Calculated properties

- trigonal GaSnO$_{3}$ (P$\bar{3}$1m, No. 162): evGW0 calculated band gap E$_{g}$ 3.67 eV
- 2H-AgCoO2 (P63/mmc): DFT (r2SCAN) formation enthalpy -1.00 eV per atom
- monoclinic hafnium tungstate (C2/c, No. 15): G0W0 from r²SCAN G0W0 onset of fast impact ionisation for electrons 9.14 eV, calculated G₀W₀ QP energy gap taken as input to the ionization rates 5.52 eV, G0W0 onset of fast hole-initiated impact ionisation 17.2 eV, hot-electron lifetime 15 eV above the conduction band edge (G0W0) 1.35 fs
- cubic ScTaRu$_{2}$ (Fm$\bar{3}$m, No. 225): DFT (r2SCAN) incompressibility 220 GPa